Simulation summary

## a 2-atom Ru cluster on TiN(111), with a full layer of O in the places of the next N, and H on one O in three, lowest flat-lying form
r²SCAN+rVV10 results
remark: an idealized termination
minimum intra-cluster Ru-Ru bond length: 2.17 Å
d$_{min}$ to surface O: 2.04 Å
Bader charge transfer from the cluster to the support (positive when the cluster loses electrons): 0.49 e
Σm_Hirshfeld over the cluster atoms (spin only): 4.9 μ_B
cluster–support adhesion energy, E$_{adh}$ (gas-phase cluster fixed in the adsorbed geometry as reference, positive for binding): 2.16 eV

## a 2-atom Ru cluster on bare RuO2(110), lowest heaped or upright form
GGA-PBEsol results
remark: the slab's magnetism may be an artefact
minimum intra-cluster Ru-Ru bond length: 2.05 Å
d$_{min}$ to surface O: 1.93 Å
Bader charge transfer from the cluster to the support (positive when the cluster loses electrons): 0.76 e
Σm_Hirshfeld over the cluster atoms (spin only): 1.7 μ_B
cluster–support adhesion energy, E$_{adh}$ (gas-phase cluster fixed in the adsorbed geometry as reference, positive for binding): 3.82 eV

## supported Ru_6 cluster on 1L PtSe$_2$ (1T polytype), most stable structure that is 3D or stands on the surface
r²SCAN+rVV10 results
minimum intra-cluster Ru-Ru bond length: 2.21 Å
d$_{min}$ to surface Se: 2.35 Å
Bader charge transfer from the cluster to the support (positive when the cluster loses electrons): 0.78 e
Σm_Hirshfeld over the cluster atoms (spin only): 0.8 μ_B
cluster–support adhesion energy, E$_{adh}$ (gas-phase cluster fixed in the adsorbed geometry as reference, positive for binding): 6.74 eV

## Ru4 adsorbed on CH$_3$-terminated α-cristobalite SiO$_2$(101) (4.9 Si-CH$_3$/nm²), most stable structure that is 3D or stands on the surface
r²SCAN+rVV10 results
minimum intra-cluster Ru-Ru bond length: 2.22 Å
d$_{min}$ to surface O: 2.32 Å
Bader charge transfer from the cluster to the support (positive when the cluster loses electrons): 0.08 e
Σm_Hirshfeld over the cluster atoms (spin only): 0.1 μ_B
cluster–support adhesion energy, E$_{adh}$ (gas-phase cluster fixed in the adsorbed geometry as reference, positive for binding): 1.49 eV